Q: What does MS0 give for tantalum at the hafnium position (site 4 of 4) in Hf7C3 in No. 166 (on 1 of 28 sublattice sites) (remark: doubtful: it includes the strain energy of another functional's geometry)?
A: The ΔE_sub is 0.4 eV.

Q: What does optB88-vdW give for a (110)-oriented surface of Ru2MoHf3 in No. 123 (4.5 Å thick)?
A: The DOS within ~0.2 eV of EF is 0.796 states/eV per atom.

Task: estimate the TM result for Ta2Nb3V2N7 in P3m1.
Answer: formation energy -1.2 eV atom⁻¹

Task: estimate the r²SCAN result for a (110)-oriented surface of Zn2ZrY in No. 225 (4.8 Å thick).
Answer: E_surf 1.2 J/m^2

Q: What does HSE give for a (100)-oriented surface of Ag2CaGeSi in No. 107 (4.3 Å thick) (remark: doubtful: it includes the strain energy of another functional's geometry)?
A: The E_surf is 1.0 J/m^2.

Task: estimate the HSE result for lutetium at the iridium position in IrNb3 in No. 223 (x_Lu = 12.5%).
Answer: DOS within ~0.4 eV of EF 0.571 states/eV per atom

Q: What does MS0 give for Cu substituting for Ge in β-Ge3N4 in P63/m (1 in 18)?
A: The total spin moment per cell is 3 Bohr magnetons and the maximum site-projected spin moment is 0.834 Bohr magnetons.

Task: estimate the r²SCAN result for the neutral nitrogen vacancy (site 1 of 2) in In8N3As5 in No. 119 (32-atom simulation cell).
Answer: DOS within ~0.4 eV of EF 0.234 states/eV per atom